Simulation summary

According to PBEsol on r2SCAN geometries, amorphous Ta36Si14N50 with one added Sn atom (relaxed from the largest voids, mean over sites) (remark: not checked against measurements; a learned potential made the glass; the glass settled further at some sites) has a solution energy (against bulk Sn) of 1.33 eV. At the r²SCAN level, Be_In in bixbyite In2O3 (Ia-3, cubic) (on the In site with 6 O neighbours at a mean 2.19 Å, net spin 1 μB at charge 0 and 0 μB at charge -1) (remark: the same atoms are lower as another defect; such energies were too low in their lab check) shows a vertical emission energy if radiative (electron capture at charge 0) of 0.23 eV. At the DFT-LDA level, polar Pca2₁ Hf0.5Zr0.5O2 containing Al on 6.25% of cation sites together with compensating O-site vacancies on 1.56% of O sites ((111) film at +1% biaxial strain, one quasi-random Hf15Zr15Al2O63 cell) (remark: not checked against measurements) shows a lattice constant a of 5.205 Å, a lattice constant b of 4.991 Å and a lattice constant c of 5.010 Å. According to transition-state theory on r2SCAN+rVV10, the reaction Si-O + HF → Si-F + H-O of one molecule with one Si-O bond in Zn2SiO4 (amorphous) (at one 1.64 Å bond picked for a low transition state, with the attacked Si bonded to 4 O, and the leaving O to 1 Si and 2 Zn at angles of 108° and 125° to the bond) (remark: not checked against measurements; a learned potential made the glass; other bonds change too; the search is unsure in glasses with a metal; rough, as the saddle's unstable mode wasn't resolved; includes a lasting rearrangement of the glass; a higher saddle may lie on the way; no tunnelling or back reaction) has a log10 of the rate per bond in s⁻¹ (in equilibrium with the gas at 1 bar, 400 °C) of 7.7 and a log10 of the rate per bond in s⁻¹ (in equilibrium with the gas at 1 bar, 900 °C) of 6.8.